Calculated properties

Within r²SCAN, SrCa2Zn3Pb3 [No. 156] is found to have a shear modulus of 23 GPa and a Young's modulus of 57 GPa.